Ca4Ni3V(P2O7)4 [P1], gap: own, wavelength: 589, thickness: 500
functional: r2SCAN+U with independent particles and r2SCAN+U's gap, where absorption reaches 1 per μm
threshold energy hν for an absorption coefficient of 1 per micron: 1.79 eV

tetragonal Tb2CaS4 [I-42d]
functional: r²SCAN
formation enthalpy: -2.40 eV atom⁻¹

monoclinic V6KSi8O24 [C2/m]
functional: r²SCAN
formation enthalpy: -2.80 eV atom⁻¹

orthorhombic RhCaO3 [Pnma]
functional: r²SCAN
volume per atom: 11.2 Å³/atom

triclinic NiAcF6 [P-1]
functional: r2SCAN+U
formation enthalpy: -3.23 eV atom⁻¹

rhombohedral Be27PoS26 [R3m]
functional: r²SCAN
volume per atom: 15.0 Å³/atom

Pt2Ge [P63/mmc]
functional: r²SCAN
formation enthalpy: -0.31 eV atom⁻¹

orthorhombic Ta2MnCu3Rb6Se4S8 [Fddd]
functional: r²SCAN
formation enthalpy: -1.08 eV atom⁻¹

hexagonal Ta4PdS8 [P63/mmc]
functional: r²SCAN
modulus of rigidity (G): 41 GPa
Young's modulus (Y): 105 GPa

trigonal Mg2PI [P-3m1]
functional: HSE
calculated E_g (with SOC): 3.06 eV
energy relative to competing phases: 24 meV per atom

monoclinic RuGaO4 [P21/c]
functional: r2SCAN+rVV10
modulus of rigidity (G): 94 GPa
Young's modulus (Y): 249 GPa

Sc13N15 [I4mm]
functional: r²SCAN
mass density: 3.75 g/cm3
energy relative to competing phases: 56 meV per atom
cohesion energy: 6.40 eV atom⁻¹

Co3Ga [P63/mmc]
functional: r²SCAN
mass density: 8.99 g/cm3
energy relative to competing phases: 82 meV per atom
cohesion energy: 4.27 eV atom⁻¹
density of states at the Fermi level: 1.18 per eV per atom

(11-20)-oriented hexagonal Ir3Co17Th4 surface [P-62m]
functional: r²SCAN
specific surface energy: 2.00 J/m^2

rhombohedral Bi2CaO4 [R-3m]
functional: r2SCAN+U
volume per atom: 18.7 Å³/atom

(01-16)-oriented trigonal Al3Si2AsS2 surface [P3m1]
functional: r²SCAN
remark: perhaps lowered by a distortion
specific surface energy: 0.78 J/m^2